Calculated properties

When the reaction [C5H7O2]* + RuCpEt(CO)2 → Et* + [C5H7O2]Ru(C5H5)(CO)2* (RuCpEt(CO)2 = dicarbonyl(cyclopentadienyl)(ethyl)ruthenium) at a full inhibitor layer of acetylacetone (enol) (bound by Hacac → C5H7O2* + ½ H2; 3.4 per nm²) on pristine TiN(100) (in-plane cell area 1.78 nm², pressure of the gas 10 Pa) is calculated with transition-state theory on rev-vdW-DF2//r2SCAN+rVV10 (remark: not checked against measurements; from a constrained structure, not a true saddle; its electronic state is in doubt; the final products' energy is unknown; with estimated vibrations), the log10 of the net rate per site in s⁻¹, ignoring competing reactions (150 °C) is -56.0, the log10 of the net rate per site in s⁻¹, ignoring competing reactions (250 °C) is -45.7 and the log10 of the net rate per site in s⁻¹, ignoring competing reactions (350 °C) is -38.6.

We ran optB88-vdW//r2SCAN+rVV10 on the reaction SiH3Cl → SiH3* + Cl* on a-HfO2 with an OH site density of 6.7 sites/nm² (slab cell with a surface area of 1.19 nm²) (remark: r2SCAN+rVV10 missed its lab check on barriers; a lower path may exist; an adduct forms first, over the path's highest saddle; one patch of a glass that a learned potential made) and found that its activation barrier (from the adsorbed state) is 0.04 eV, its transition-state energy (relative to the separated reactants, after an earlier step) is -0.54 eV and its transition-state energy of an earlier step on adsorption (relative to the separated reactants) is -0.37 eV.

When the reaction [C2H6N]* + AlMe3 → Me* + [C2H6N]AlMe2 (AlMe3 = trimethylaluminium) at a full inhibitor layer of bis(dimethylamino)dimethylsilane (bound by SiMe2(NMe2)2 → SiC4H12N* + C2H6N*; 1.3 per nm²) on clean W(110) (in-plane cell area 1.48 nm², pressure of the gas 10 Pa) is calculated with transition-state theory on r2SCAN+rVV10 (remark: not checked against measurements; from a constrained structure, not a true saddle; the top may be a constrained point on the way into the layer; with estimated vibrations), the log10 of the net rate per site in s⁻¹, ignoring competing reactions (150 °C) is -0.2, the log10 of the net rate per site in s⁻¹, ignoring competing reactions (250 °C) is -0.6 and the log10 of the net rate per site in s⁻¹, ignoring competing reactions (350 °C) is -0.8.

We ran transition-state theory on optB88-vdW//r2SCAN+rVV10 on the reaction MoCl5 → MoCl4* + Cl* at a full inhibitor layer of (dimethylamino)trimethylsilane (bound by SiMe3(NMe2) → SiC5H14N* + ½ H2; 2.0 per nm²), less one molecule per cell, on bare Cu(100) (1.01 nm² cell, gas at 10 Pa) (remark: not checked against measurements; with estimated vibrations) and found that its Arrhenius activation energy of the reaction from the adsorbed state (400 °C) is 0.35 eV, its log10 of the rate constant of the reaction from the adsorbed state in s⁻¹ (400 °C) is 10.6, its log10 of the reverse rate constant in s⁻¹ (400 °C) is 11.2 and its log10 of the forward rate per site in s⁻¹, ignoring the reverse reaction (400 °C) is 4.1.